Computed values

| Compound | Symmetry | System | Method | Remark | Result |
|---|---|---|---|---|---|
| In2Pd | I4/mmm | - | WC | - | electronic density of states near the Fermi level (within about 0.2 eV) 0.245 states/eV per atom; Fermi-surface average of vF 11.24 10⁵ m/s |
| TiP | P63/mmc | - | PBEsol | - | electronic density of states near the Fermi level (within about 0.2 eV) 0.353 states/eV per atom |
| W2MoGeSi5 | Cm | - | r2SCAN | - | electronic density of states near the Fermi level (within about 0.2 eV) 0.074 states/eV per atom |
| Ru2NbTi | P4/mmm | (1 1 0) surface, 8.6 Å film | LDA | - | electronic density of states near the Fermi level (within about 0.2 eV) 0.765 states/eV per atom |
| omega-titanium | - | (0001) surface, 13.2 Å film | PBE | - | electronic density of states near the Fermi level (within about 0.2 eV) 1.345 states/eV per atom |
| NiPtGe2 | P2_1/m | (0 1 0) surface, 7.2 Å film | PBEsol | - | electronic density of states near the Fermi level (within about 0.2 eV) 0.502 states/eV per atom |
| rock salt lanthanum monophosphide | - | (0 0 1) surface, 12.1 Å film | PBE | doubtful | electronic density of states near the Fermi level (within about 0.2 eV) 0.045 states/eV per atom |
| ZnPd | R-3m | (11-20) surface, 8.5 Å film | PBEsol | - | electronic density of states near the Fermi level (within about 0.2 eV) 0.354 states/eV per atom |
| dinickel germanide | P6_3/mmc | (10-10) surface, 3.4 Å film | LDA | doubtful | electronic density of states near the Fermi level (within about 0.2 eV) 0.602 states/eV per atom |
| VNbC2 | R-3m | - | BLYP | - | electronic density of states near the Fermi level (within about 0.2 eV) 0.450 states/eV per atom; Fermi-surface average of vF 4.693 10⁵ m/s |
| rhombohedral elemental antimony | R-3m | - | PBE | doubtful | electronic density of states near the Fermi level (within about 0.2 eV) 0.063 states/eV per atom |
| MoW2N3 | Cm | (0 1 0) surface, 8.6 Å film | r²SCAN+D3(BJ)-ATM | - | electronic density of states near the Fermi level (within about 0.2 eV) 0.475 states/eV per atom |
| MoTaV2C4 | C2/m | (0 1 0) surface, 7.5 Å film | PBEsol | - | electronic density of states near the Fermi level (within about 0.2 eV) 0.595 states/eV per atom |
| MnP-type palladium monogermanide | Pnma | - | PBEsol | - | electronic density of states near the Fermi level (within about 0.2 eV) 0.238 states/eV per atom |
| ZnO | - | (110) film, about 9 Å thick, with Fe for the outermost Zn | LDA | - | electronic density of states near the Fermi level (within about 0.2 eV) 0.427 states/eV per atom; spin polarisation of the electronic states near the Fermi level -96.14 %; maximum atom-resolved spin moment 3.659 μB |
| molybdenum diboride | - | (11-20)-oriented film, about 11 Å thick | r2SCAN | - | electronic density of states near the Fermi level (within about 0.2 eV) 0.472 states/eV per atom |